First-principles data

formula & space group & case & theory & remark & result \\
\hline
ZrN & Fm-3m & under a constant hydrostatic tension of 2 GPa, in shear on (110) along [1-10], other stresses relaxed, stress and strain counted from the hydrostatic state & RPBE & not checked against measurements; in r2SCAN an instability sets in before the peak & ideal shear strength (first peak of the true stress) 21.1 GPa; engineering shear strain at the peak stress 17.5 % \\
aqueous conversion of [Ti(C2H3O2)(H2O)5]²⁺ (pentagonal bipyramidal, doublet, ligand bound by 2 carboxyl O) to [Ti(C2H3O2)(H2O)6]²⁺ (square antiprismatic, doublet, ligand bound by 2 carboxyl O) & - & balanced by liquid water; ligand, in any protonation state: acetate & PBE0-D3(BJ)/SMD//B3LYP-D4 with no outer waters & not checked against measurements & standard Gibbs energy change at 25 °C 29.4 kJ/mol \\